KScGa₈ in C2/m by DFT-PBEsol -> heat of formation -0.21 eV/atom
Li₂AgF₄ in Cmmm by DFT-r2SCAN (remark: doubtful: it includes the strain energy of another functional's geometry) -> heat of formation -2.27 eV/atom
TaNbCN in R3m by PET-OMat-S (machine-learned potential) -> heat of formation -0.83 eV/atom
NbMoN2 in P-6m2 by PW91 (remark: doubtful: it includes the strain energy of another functional's geometry) -> heat of formation -0.95 eV/atom
high quartz (SiO₂) by DFT-PBEsol -> heat of formation -2.87 eV/atom [expt.: SiO2 (low-temperature quartz, P3121): formation enthalpy -911.5 kJ/mol (298 K)]
rock-salt VN in Fm3̄m by WC -> heat of formation -1.11 eV/atom [expt.: formation enthalpy -217.5 kJ/mol (298 K)]
W4Mo3 in I4mm by MACE-MPA-0 (machine-learned potential) -> heat of formation 0.36 eV/atom
InAlN2 in C2/m by DFT-r2SCAN -> heat of formation -0.46 eV/atom
NaCuO₂ in Cmc2₁ by SevenNet-l3i5 (machine-learned potential) -> heat of formation -0.95 eV/atom
GaAlNSb in P3m1 by DFT (LDA) -> heat of formation -0.20 eV/atom
MoCo₂Al in Fm3̄m by MACE-MPA-0 (machine-learned potential) -> heat of formation -0.21 eV/atom
SnCSi2O8 in Immm by DFT-PBE -> heat of formation -1.26 eV/atom
CdHgZnTe₃ in Imm2 by PET-OMAD-S (machine-learned potential) -> heat of formation -0.30 eV/atom
TiSi₃O₈ in Fmm2 by DFT-PBE (remark: doubtful: it includes the strain energy of another functional's geometry) -> heat of formation -2.76 eV/atom
ScTaCO in P6̄m2 by DFT-PBE (remark: doubtful: it includes the strain energy of another functional's geometry) -> heat of formation -1.54 eV/atom
Ba₂SrTi₃O₉ in Amm2 by DFT-PBE (remark: doubtful: it includes the strain energy of another functional's geometry) -> heat of formation -3.09 eV/atom
ordered In₀.₇₅Ga₀.₂₅P in P4̄3m by DFT-PBEsol -> heat of formation -0.24 eV/atom
AgAl in P6̄m2 by DFT-PBEsol -> heat of formation -0.08 eV/atom
YSc₃AlN₅ in Cm by DFT-PBEsol -> heat of formation -1.79 eV/atom
ordered Cd₀.₅Zn₀.₅Se in R3̄m by DFT-PBE (remark: doubtful: it includes the strain energy of another functional's geometry) -> heat of formation -0.42 eV/atom
Sc3Ga3AlN7 in Cm by PET-MAD-S 1.6 (machine-learned potential) -> heat of formation -1.20 eV/atom
Sb₂Te in P4/nmm by PBE+D3(BJ) -> heat of formation 0.13 eV/atom
WP in P63/mmc by DFT-r2SCAN -> heat of formation -0.33 eV/atom
Ge2SSe in R-3m by RPBE (remark: doubtful: it includes the strain energy of another functional's geometry) -> heat of formation -0.15 eV/atom
alpha-Ta₅Si₃, Fmmm input geometry by MACE-MPA-0 (machine-learned potential) -> heat of formation -0.62 eV/atom [expt.: formation enthalpy -74.7 kcal/mol, or -0.405 eV/atom (298 K)]
LaAgSTe in P2₁/c by DFT-PBE -> heat of formation -1.27 eV/atom
Sc₂GaN₃ in P6̄m2, P3m1 chemical order, 33% hetero-pairs by DFT-PBEsol -> heat of formation -1.37 eV/atom
YNbO₂S₂ in P4̄m2 by DFT-PBE -> heat of formation -1.61 eV/atom
CoAuCu₂Sn₄ in P3m1 by DFT (LDA) (remark: doubtful: it includes the strain energy of another functional's geometry) -> heat of formation -0.10 eV/atom
Gd₂Pd₂Pb in P4/mbm by PET-OMat-S (machine-learned potential) -> heat of formation -0.82 eV/atom
Sc₆Mn₆OsGa₁₆ in Immm by DFT-PBE -> heat of formation -0.30 eV/atom
CdHgSeTe in P3m1 by PET-MAD-S 1.6 (machine-learned potential) -> heat of formation -0.42 eV/atom